O vacancy near the interface of SiO2 on the polar faces of 4H-SiC, C-face (000-1) 4H-SiC/a-SiO2 interface 2, site 3.8 Å into the SiO2, bonded to 2 Si; HISS (remark: one site in one model; shallow levels aren't counted); stable charge with the Fermi level at the VBM of 4H-SiC 2 e; stable charge with the Fermi level at the CBM of 4H-SiC 0.00 e